Calculated properties

low-density a-InGaZnO₄ model with ρ = 4.75 g·cm⁻³, In atom (neighbours O at 2.04, 2.06, 2.07 and 2.09 Å; nearest metal In at 3.04 Å; 2.32 Å from the defect) at an O vacancy (charge +1; the missing O was bonded to 2 In and 1 Ga; nearest metals Ga at 1.8 Å, In at 2.3 Å, In at 2.6 Å, Zn at 2.7 Å and Ga at 3.1 Å)
functional: HSE06 on r2SCAN geometries
remark: a learned potential made the glass; this form is never the stable one in HSE06
Ns↑ − Ns↓ in the atom's PAW sphere: 0.009 electrons
atomic p spin population (PAW sphere): 0.007 electrons
d-projected spin population within the atomic PAW sphere: 0.005 electrons

amorphous In-Ga-Zn oxide (In:Ga:Zn = 1:3:2), Zn atom (neighbours O at 1.89, 1.92 and 2.09 Å; nearest metal Ga at 2.92 Å; 2.3 Å from the defect) at an O vacancy (charge +1; the missing O was bonded to 2 In and 2 Zn; nearest metals In at 1.9 Å, In at 2.3 Å, Zn at 2.3 Å, Zn at 2.4 Å and Zn at 3.4 Å)
functional: LAK on r2SCAN geometries
remark: a learned potential made the glass; this form is never the stable one in HSE06
Ns↑ − Ns↓ in the atom's PAW sphere: 0.014 electrons
atomic p spin population (PAW sphere): 0.015 electrons
d-projected spin population within the atomic PAW sphere: 0.009 electrons

amorphous In-Ga-Zn-O (In:Ga:Zn = 4:1:1), In atom (neighbours O at 2.03, 2.10, 2.14, 2.24 and 2.35 Å; nearest metal In at 2.83 Å; 2.26 Å from the defect) at an O vacancy (charge +1; the missing O was bonded to 3 In; nearest metals In at 1.8 Å, In at 2.3 Å, In at 2.7 Å, In at 3.8 Å and In at 3.9 Å)
functional: LAK on r2SCAN geometries
remark: a learned potential made the glass; it may ionize in a larger cell; this form is never the stable one in HSE06
Ns↑ − Ns↓ in the atom's PAW sphere: 0.042 electrons
atomic p spin population (PAW sphere): 0.031 electrons
d-projected spin population within the atomic PAW sphere: 0.007 electrons

amorphous In-Ga-Zn oxide (In:Ga:Zn = 1:4:1), Ga atom (neighbours O at 1.82, 1.87 and 1.91 Å; nearest metal Zn at 2.61 Å; 3.89 Å from the defect) with the most spin in its sphere at an O vacancy holding one H (charge 0; as H on metal; the missing O was bonded to 1 In, 1 Ga and 2 Zn; nearest metals Zn at 1.7 Å, Zn at 1.9 Å, Ga at 2.2 Å, In at 2.4 Å and Ga at 3.5 Å)
functional: r2SCAN
remark: a learned potential made the glass; this form is never the stable one in HSE06
Ns↑ − Ns↓ in the atom's PAW sphere: 0.088 electrons
atomic p spin population (PAW sphere): 0.096 electrons
d-projected spin population within the atomic PAW sphere: 0.017 electrons

a-InGaO (In:Ga = 1:1), In atom (neighbours O at 2.05, 2.07, 2.08, 2.21 and 2.23 Å; nearest metal In at 2.94 Å; 4.87 Å from the defect) at an O vacancy holding two H (charge +1; as H2; the missing O was bonded to 1 In and 2 Ga; nearest metals Ga at 1.8 Å, In at 2.1 Å, Ga at 3.0 Å, Ga at 3.0 Å and Ga at 3.2 Å)
functional: r2SCAN
remark: a learned potential made the glass; it may ionize in a larger cell; this form is never the stable one in HSE06
Ns↑ − Ns↓ in the atom's PAW sphere: 0.006 electrons
atomic p spin population (PAW sphere): 0.002 electrons
d-projected spin population within the atomic PAW sphere: 0.001 electrons

amorphous In-Ga-Zn oxide (In:Ga:Zn = 3:2:1), In atom (neighbours O at 2.10, 2.11, 2.13, 2.19, 2.25 and 2.29 Å; nearest metal Ga at 3.07 Å; 4.93 Å from the defect) at an O vacancy (charge +1; the missing O was bonded to 1 In, 1 Ga and 1 Zn; nearest metals Ga at 1.9 Å, Zn at 2.5 Å, In at 2.6 Å, In at 3.1 Å and Ga at 3.4 Å)
functional: r2SCAN
remark: a learned potential made the glass; it may ionize in a larger cell; this form is never the stable one in HSE06
Ns↑ − Ns↓ in the atom's PAW sphere: 0.003 electrons
atomic p spin population (PAW sphere): 0.001 electrons
d-projected spin population within the atomic PAW sphere: 0.000 electrons

amorphous In-Ga-Zn oxide (In:Ga:Zn = 1:2:1), O atom (neighbours Zn at 1.96 Å (which has 5 O), In at 2.06 Å (4 O), In at 2.10 Å (6 O); 3.04 Å from the defect) at an O vacancy holding one H (charge 0; as H on metal; the missing O was bonded to 2 In and 1 Ga; nearest metals Zn at 1.7 Å, Ga at 1.9 Å, In at 2.4 Å, In at 2.5 Å and In at 3.8 Å)
functional: HSE06 on r2SCAN geometries
remark: a learned potential made the glass; it may ionize in a larger cell; this form is never the stable one in HSE06
Ns↑ − Ns↓ in the atom's PAW sphere: 0.002 electrons
atomic p spin population (PAW sphere): 0.028 electrons

amorphous In-Ga-Zn-O (In:Ga:Zn = 1:1:4), O atom (neighbours Zn at 1.91 Å (which has 5 O), Zn at 1.96 Å (4 O), In at 2.06 Å (5 O); 2.45 Å from the defect) at interstitial H (charge 0; as H on metal; nearest metals Zn at 1.7 Å, Zn at 2.0 Å, Zn at 3.0 Å, Zn at 3.2 Å and In at 3.3 Å)
functional: r2SCAN
remark: a learned potential made the glass; the structure isn't a minimum in HSE06; this form is never the stable one in HSE06
Ns↑ − Ns↓ in the atom's PAW sphere: 0.004 electrons
atomic p spin population (PAW sphere): 0.070 electrons